[r²SCAN+rVV10] α-cristobalite SiO2(101) with 4.9 single silanols per nm², gain peak (mostly the C-O stretch of CO bonded to Ru; the higher in wavenumber of 2 such) in the infrared difference spectrum (after less before, reacting groups only, field normal to the surface, 20 cm-1 line width) of the step O-Ru(C5H5)(CO)2* + H2O → O-Ru(OH)(CO)2* + CpH (earlier: RuCpEt(CO)2 binds at O-H and loses Et as C2H6), 1.6 nm² cell (remark: not checked against measurements; the product may have lower forms): ΔIIR gained per cell (equal-height single line) = 200 km/mol
[r²SCAN+rVV10] H-covered In0.5Ga0.5P(001)-2×2, gain peak (mostly the symmetric C-H stretch of CH3 bonded to Zn) in the infrared difference spectrum (after less before, reacting groups only, field normal to the surface, 20 cm-1 line width) of the step Zn(CH3)2(g) + H* → ZnCH3* + CH4(g) (at a surface P atom; with one H on each dimer), 1.3 nm² cell (remark: not checked against measurements; the product may have lower forms): ΔIIR gained per cell (equal-height single line) = 8.9 km/mol
[r²SCAN+rVV10] bare Mo(110), gain peak (mostly the symmetric C-H stretch of CH3 bonded to Al) in the infrared difference spectrum (after less before, reacting groups only, field normal to the surface, 20 cm-1 line width) of the step AlHMe2 → AlMe2* + H*, 1.1 nm² cell (remark: not checked against measurements; the product may have lower forms): ΔIIR gained per cell (equal-height single line) = 6.7 km/mol
[r²SCAN+rVV10] unpassivated Si(100) reconstructed into asymmetric dimers with p(2×2) periodicity, gain peak (mostly the antisymmetric C-H stretch of CH3 bonded to Si) in the infrared difference spectrum (after less before, reacting groups only, field normal to the surface, 20 cm-1 line width) of the step SiMe3(NMe2) → SiMe3* + NMe2*, simulation cell of 1.2 nm² (remark: not checked against measurements; the product may have lower forms): ΔIIR gained per cell (equal-height single line) = 20 km/mol
[r²SCAN+rVV10] amorphous InGaZnO₄ with 6.9 OH/nm², gain peak (mostly the O-H stretch of hydrogen-bonded OH bonded to Si) in the infrared difference spectrum (after less before, reacting groups only, field normal to the surface, 20 cm-1 line width) of the step O-SiH3* + H2O → O-SiH2(OH)* + H2 (earlier: SiH3(NiPr2) binds at O-H and loses NiPr2 as HNiPr2), simulation cell of 1.2 nm² (remark: not checked against measurements; one small patch, and a learned potential made the glass; the product may have lower forms): ΔIIR gained per cell (equal-height single line) = 17 km/mol
[r²SCAN+rVV10] β-Si₃N₄(0001) (NH₂: 6.0 nm⁻², NH: 6.0 nm⁻²), gain peak (mostly the free N-H stretch of hydrogen-bonded NH2 bonded to Hf and Si) in the infrared difference spectrum (after less before, reacting groups only, field normal to the surface, 20 cm-1 line width) of the step N-HfCl2(NH2)* + NH3 → N-HfCl(NH2)2* + HCl (earlier: HfCl4 binds at N-H and loses Cl as HCl, then NH3 replaces the grafted group's Cl with NH2, releasing HCl), simulation cell of 1.5 nm² (remark: not checked against measurements; the product may have lower forms): ΔIIR gained per cell (equal-height single line) = 4.8 km/mol
[r²SCAN+rVV10] Si₀.₅Ge₀.₅(100) with OH bonded to each dimer's Si and H bonded to its Ge, alternating from side to side along the dimer row, gain peak (mostly the antisymmetric C-H stretch of CH3 bonded to N; the higher in wavenumber of 2 such) in the infrared difference spectrum (after less before, reacting groups only, field normal to the surface, 20 cm-1 line width) of the step O-H* + Hf(NMe2)4 → O-Hf(NMe2)3* + HNMe2, simulation cell of 1.2 nm² (remark: not checked against measurements; one random arrangement of the alloy; the product may have lower forms): ΔIIR gained per cell (equal-height single line) = 6.8 km/mol
[r²SCAN+rVV10] bare Co(0001) surface, gain peak (mostly the up-and-down vibration of H bonded to three Co) in the infrared difference spectrum (after less before, reacting groups only, field normal to the surface, 20 cm-1 line width) of the step aniline → NHPh* + H* (aniline dissociates at a bond to H), simulation cell of 0.8 nm² (remark: not checked against measurements; the product may have lower forms): ΔIIR gained per cell (equal-height single line) = 2.4 km/mol